DFT results

formula & space group & case & method & remark & result \\
\hline
Ti2AlC & P63/mmc & Li migration by the interstitial mechanism & RPBE on r2SCAN geometries & not checked against measurements & migration barrier (within the (001) plane) 0.44 eV; upper bound on the migration barrier (in all three dimensions) 4.35 eV; solution energy at the highest saddle (against bulk Li) 1.55 eV \\
V₂N & P3̄1m & vacancy-mediated gold diffusion, on the V sublattice, in a pair with one V vacancy & PBEsol on r2SCAN geometries & not checked against measurements; activation energies built on it missed their lab check & migration barrier (within the (001) plane) 3.26 eV; upper bound on the migration barrier (in all three dimensions) 3.29 eV; top of the highest hop in which the guest moves (above the lowest guest-vacancy pair) 3.26 eV \\
diffusion of the pair of substitutional P and a vacancy on Si sites along the Σ11 (113)[1-10] symmetric tilt grain boundary in fluorite NiSi2 & - & - & r2SCAN meta-GGA & not checked against measurements & migration barrier (along [1-10]) 1.56 eV; migration barrier (along [33-2]) 2.38 eV; migration barrier in the easiest direction minus the bulk's 0.09 eV; migration barrier in the easiest direction minus the bulk's, plus the segregation energy -0.77 eV \\
Ti₂CN & I4₁/amd & germanium hopping between interstitial positions, chemically ordered alloy & r2SCAN meta-GGA & not checked against measurements & migration barrier (along [100]) 1.98 eV; migration barrier (within the (001) plane) 2.92 eV; migration barrier (in all three dimensions) 3.12 eV; solution energy at the highest saddle (against bulk Ge) 11.00 eV; energy of the true interstitial above the lowest form, where it takes a host atom's site 1.25 eV; migration barrier as a true interstitial, never resting on a host atom's site 0.73 eV \\
WN & Pm3̄m & tin hopping between interstitial positions & RPBE on r2SCAN geometries & not checked against measurements; a lower path may be missing & migration barrier (in all three dimensions) 5.12 eV; solution energy at the highest saddle (against bulk Sn) 10.00 eV \\
ZrSi₂ & Cmcm & vacancy-mediated cadmium diffusion, on Si's site, paired with a Si vacancy, axes c < a < b & RPBE on r2SCAN geometries & not checked against measurements; activation energies built on it missed their lab check & migration barrier (within the (010) plane) 1.07 eV; upper bound on the migration barrier (in all three dimensions) 2.26 eV; top of the highest hop in which the guest moves (above the lowest guest-vacancy pair) 0.57 eV \\
CoSi₂ & Fm3̄m & antimony hopping between interstitial positions & PBEsol on r2SCAN geometries & not checked against measurements; a lower, disordered structure isn't counted & migration barrier (in all three dimensions) 2.21 eV; solution energy at the highest saddle (against bulk Sb) 5.73 eV \\
Mo2N & I41/amd & Pt migration by the interstitial mechanism & RPBE on r2SCAN geometries & not checked against measurements; the host's order may not be its lowest; the perfect host can distort, which makes this less sure; a lower, disordered structure isn't counted & migration barrier (in all three dimensions) 2.06 eV; solution energy at the highest saddle (against bulk Pt) 6.03 eV \\
NbN & P6̄m2 & vacancy-mediated germanium diffusion, substitutional on the Nb site, paired with V_Nb & RPBE on r2SCAN geometries & not checked against measurements; activation energies built on it missed their lab check & migration barrier (within the (001) plane) 2.13 eV; upper bound on the migration barrier (in all three dimensions) 3.19 eV; top of the highest hop in which the guest moves (above the lowest guest-vacancy pair) 0.05 eV \\
Ti₂N & P4₂/mnm & vacancy-mediated antimony diffusion, substitutional on the Ti site, paired with V_Ti & optB86b-vdW on r2SCAN geometries & not checked against measurements; activation energies built on it missed their lab check & migration barrier (in all three dimensions) 2.64 eV; top of the highest hop in which the guest moves (above the lowest guest-vacancy pair) 2.14 eV \\
diffusion of the interstitial B in bulk CsCl-type NiAl & - & - & RPBE & not checked against measurements & migration barrier 0.17 eV \\
Nb4N3 & I4/mmm & Ti migration by the interstitial mechanism & HSE06 on r2SCAN geometries & not checked against measurements; a hybrid on so coarse a k-mesh is unreliable in a metal & migration barrier (within the (001) plane) 1.95 eV \\
diffusion of the pair of substitutional W and a vacancy on Al sites along the (211) twin boundary in θ-CuAl2 & - & - & r2SCAN meta-GGA & not checked against measurements; a lower path may exist & migration barrier (along [01-1]) 1.60 eV; migration barrier (in the plane, perpendicular to [01-1]) 1.60 eV; migration barrier in the easiest direction minus the bulk's 0.29 eV; migration barrier in the easiest direction minus the bulk's, plus the segregation energy -0.62 eV \\
diffusion of the pair of substitutional Al and a vacancy on Si sites in bulk C54 TiSi2 & - & - & DFT (PBEsol) & not checked against measurements & migration barrier 0.80 eV \\
Ta5N6 & P63/mcm & Co migration by the interstitial mechanism & HSE06 on r2SCAN geometries & not checked against measurements; a lower path may be missing; may be a little too low, as the path may rely on the cell's periodic images; a hybrid on so coarse a k-mesh is unreliable in a metal & migration barrier (within the (001) plane) 3.61 eV \\
IrO₂ & P4₂/mnm & palladium hopping between interstitial positions & optB86b-vdW on r2SCAN geometries & not checked against measurements & migration barrier (along [001]) 0.12 eV; migration barrier (in all three dimensions) 1.95 eV; solution energy at the highest saddle (against bulk Pd) 5.34 eV \\